Calculations on Mg3Ba deposited on a-SiO2 with r2SCAN with HSE06 band edges (remark: a learned potential made the glass; doubtful) yield a p-type Schottky barrier height of 6.33 eV.
Calculations on Au(111) [Fm-3m] on SrS(100) [Fm-3m], coincidence cell 2 with r2SCAN+rVV10 yield a d_min (film–substrate) of 2.77 Å and an interface dipole potential step ΔV of 1.92 eV.
Calculations on Nb(110) [Im-3m] on WTe2(001) [Pmn21], coincidence cell 2 with r2SCAN+rVV10 yield a work per unit area to separate the interface into two free surfaces of 1.56 J/m2, a d_min (film–substrate) of 2.70 Å and a contact potential difference (CPD) of -0.0212 eV.
Calculations on R-3m CdCl2(0001) on Amm2 BaTiO3(100) with r2SCAN+rVV10 yield a work per unit area to separate the interface into two free surfaces of 0.282 J/m2, a d_min (film–substrate) of 3.03 Å and an interface dipole potential step ΔV of -0.366 eV.
Calculations on a (107)-oriented surface of Ta5Ga2N (No. 139) with DFT-r2SCAN yield a work function Φ of 4.68 eV.
Calculations on chrysoberyl (BeAl2O4) with DFT-r2SCAN yield a calculated density of 3.71 g cm⁻³, an energy above the convex hull of competing phases of -16 meV/atom and a cohesive energy of the solid of 6.42 eV per atom. In experiments on it, the density is 3.7 g/cm³ (chrysoberyl, from specific gravity).
Calculations on HfO2(11-1) [P21/c] with a TaSb2(001) [C2/m] overlayer with r2SCAN+rVV10 with HSE06 band edges (remark: this method failed a lab check: a barrier's change between two metals on one substrate) yield an n-type Schottky barrier height of 1.54 eV and a p-type Schottky barrier height of 4.12 eV.
Calculations on the YN(100) [Fm-3m]/Y2Ti2O7(110) [Fd-3m] heterointerface, coincidence cell 2 with r2SCAN+rVV10 with HSE06 band edges yield a ΔEv (YN relative to Y2Ti2O7) of 2.51 eV and a ΔEc (YN relative to Y2Ti2O7) of -0.925 eV.
Calculations on Nb2Be (No. 140) with DFT-r2SCAN yield a formation energy of -0.11 eV per atom.
With HSE06 with r2SCAN's spin-orbit shift, we obtain for ZrSSe/BiBrTe bilayer a calculated band gap of BiBrTe of 1.41 eV and a calculated band gap of ZrSSe of 1.38 eV.
With r2SCAN+rVV10, we obtain for Im-3m K(110) on Fdd2 Y3Ge5(010) a work per unit area to separate the interface into two free surfaces of 0.801 J/m2, a d_min (film–substrate) of 3.20 Å and a contact potential difference (CPD) of -1.65 eV.
Calculations on CaMoO4(112) [I41/a] on Ca2V2O7(101) [P-1] with r2SCAN+rVV10 yield a work per unit area to separate the interface into two free surfaces of 0.692 J/m2, a d_min (film–substrate) of 2.34 Å and an interface dipole potential step ΔV of 0.938 eV.
With DFT-r2SCAN, we obtain for La3Ti4O12 (No. 167) a calculated density of 5.62 g cm⁻³, an energy above the convex hull of competing phases of 24 meV/atom, a cohesive energy of the solid of 6.96 eV per atom and a density of states at the Fermi level of 0.23 per eV per atom.
Calculations on a (102)-oriented surface of Ti4Ga2N (No. 123) with DFT-r2SCAN yield an E_surf of 2.03 J/m2.
With r2SCAN+rVV10, we obtain for I4/mcm Ba3SiO5(112) on P21/c Ba2TiO4(10-1) a work per unit area to separate the interface into two free surfaces of 0.799 J/m2, a d_min (film–substrate) of 2.66 Å and an interface dipole potential step ΔV of -2.07 eV.
With r2SCAN+rVV10 with HSE06 band edges, we obtain for CaSnF6(01-12) [R-3] with a Nb2AlC(0001) [P63/mmc] overlayer (remark: this method failed a lab check: a barrier's change between two metals on one substrate) an n-type Schottky barrier height of 0.483 eV and a p-type Schottky barrier height of 7.49 eV.
Calculations on the MgF2(101) [P42/mnm]/PbSb2O6(11-20) [P-31m] heterointerface with r2SCAN+rVV10 with HSE06 band edges yield a ΔEv (MgF2 relative to PbSb2O6) of -2.80 eV and a ΔEc (MgF2 relative to PbSb2O6) of 3.62 eV.
With r2SCAN+rVV10, we obtain for KF(100) [Fm-3m] on CsS(101) [Immm], coincidence cell 3 a work per unit area to separate the interface into two free surfaces of 0.225 J/m2, a d_min (film–substrate) of 2.87 Å and an interface dipole potential step ΔV of 0.494 eV.
Calculations on Ta7C3 (No. 164) with DFT-r2SCAN yield an atomic volume of 14.3 Å3/atom.
Calculations on FePt(100) [P4/mmm] on ZrO2(100) [P42/nmc] with r2SCAN+rVV10 (remark: this method failed a lab check: work of separation) yield a work per unit area to separate the interface into two free surfaces of 2.00 J/m2.
With r2SCAN+rVV10 with HSE06 band edges, we obtain for P4/mmm FePt(001) on Fm-3m NaCl(100) (remark: this method failed a lab check: a barrier's change between two metals on one substrate) an n-type Schottky barrier height of 3.00 eV and a p-type Schottky barrier height of 3.68 eV.
With r2SCAN+rVV10, we obtain for R-3 CaSnF6(01-12) on C2/m MnPS3(001) a work per unit area to separate the interface into two free surfaces of 0.189 J/m2, a d_min (film–substrate) of 2.87 Å and an interface dipole potential step ΔV of 0.371 eV.
Calculations on MoAl (P-3m1) with DFT-r2SCAN yield a calculated band gap of 0.00 eV.
Calculations on FeNi3(100) [Pm-3m] on CaO(100) [Fm-3m] with r2SCAN+rVV10 (remark: this method failed a lab check: work of separation) yield a work per unit area to separate the interface into two free surfaces of 1.71 J/m2.
Calculations on F-43m ZnSe(110) on R-3m RbLuS2(10-14) with r2SCAN+rVV10 with HSE06 band edges yield a ΔEv (ZnSe relative to RbLuS2) of 0.131 eV and a ΔEc (ZnSe relative to RbLuS2) of -0.760 eV.
Calculations on MgAg(100) [Pm-3m] on ZrSiO4(110) [I41/amd] with r2SCAN+rVV10 yield a d_min (film–substrate) of 1.99 Å and an interface dipole potential step ΔV of -0.505 eV.
With HSE06+SOC, we obtain for the HgCdTe (68.75% Hg)–Zn0.375Cd0.4375Mg0.1875Te heterointerface, coherently strained to (001)-oriented CdTe a ΔEc (Zn0.375Cd0.4375Mg0.1875Te relative to Hg0.6875Cd0.3125Te) of 1.08 eV, a ΔEv (Hg0.6875Cd0.3125Te relative to Zn0.375Cd0.4375Mg0.1875Te) of 0.382 eV, a calculated band gap of Hg0.6875Cd0.3125Te of 0.105 eV and a calculated band gap of Zn0.375Cd0.4375Mg0.1875Te of 1.57 eV.
Calculations on MgS(100) [Fm-3m] on TaON(100) [P21/c] with r2SCAN+rVV10 yield a work per unit area to separate the interface into two free surfaces of 1.16 J/m2, a d_min (film–substrate) of 1.99 Å and an interface dipole potential step ΔV of -1.43 eV.
With r2SCAN+rVV10, we obtain for Ti2Ge (No. 140) (partner: Cu(111)) an adhesion energy per unit area on Cu(111) calculated with r2SCAN+rVV10 of 3.09 J/m2, a ratio of work of adhesion to work of cohesion for the interface with Cu(111) (DFT, r2SCAN+rVV10) of 0.83 and a r2SCAN+rVV10 interfacial energy with Cu(111) of 0.97 J/m2.
With DFT-r2SCAN, we obtain for Rh2Si in contact with GaSb(001) an interface energy per unit area of 0.779 J/m2.
Calculations on the In0.5625Ga0.4375As0.9375P0.0625–InAlAs (31.25% In) heterointerface, coherently strained to (001)-oriented InP with HSE06+SOC yield a ΔEc (In0.3125Al0.6875As relative to In0.5625Ga0.4375As0.9375P0.0625) of 0.782 eV, a ΔEv (In0.5625Ga0.4375As0.9375P0.0625 relative to In0.3125Al0.6875As) of 0.268 eV, a calculated band gap of In0.5625Ga0.4375As0.9375P0.0625 of 0.659 eV and a calculated band gap of In0.3125Al0.6875As of 1.71 eV.
Calculations on GaS monolayer in contact with NiAl(110) with r2SCAN+rVV10 yield a work of adhesion W_adh for rigid separation of 0.269 J/m2, an interlayer distance of 3.64 Å, a contact work function of 4.86 eV and a vacuum level with the sheet relative to that without it of -0.213 eV.